- magnesium niobium oxide Mg3Nb6O11 (P-3m1, no. 164), Rh_Mg center (4-fold site), 1 in 6: SOGGA cell spin magnetic moment 2.996 μB, largest local magnetic moment (spin contribution) 1.765 μB
- SrY3In2 (Pmc21), (110) surface, 4.7 Å film: HSE06 electronic density of states near the Fermi level (within about 0.2 eV) 0.826 states/eV per atom
- TaNb5As3P3 (Imm2), neutral P-on-As antisite (site 3 of 3), 48-atom cell, from the pure elements: vdW-DF2 (remark: doubtful: it includes the strain energy of another functional's geometry) E_f -1.06 eV
- NbSiC2 (Pmn21, no. 31), (100) slab, 9.5 Å film: r2SCAN mean nearest-neighbour (NN) spacing 1.904 Å, geometric slab thickness excluding atomic radii 8.070 Å, minimum nearest-neighbour distance 1.806 Å
- barium cobalt nitride Ba2CoN2 (I4/mmm, no. 139): LDA volume per atom 19.8 Å3/atom
- Au-Pb compound AuPb3 (I-42m, no. 121), (101) slab, 8.0 Å film: PBEsol (remark: doubtful) electronic density of states near the Fermi level (within about 0.2 eV) 0.454 states/eV per atom
- Cu9CoSb2 (P-3m1): PBEsol spin polarization around the Fermi energy -41.00 %, largest local magnetic moment (spin contribution) 1.265 μB
- Mg2TaN3 (C2/m): PET-MAD-S 1.6 (machine-learned potential) (remark: without LO-TO splitting) highest phonon wavenumber at q = 0 (without LO–TO splitting) 753 cm⁻¹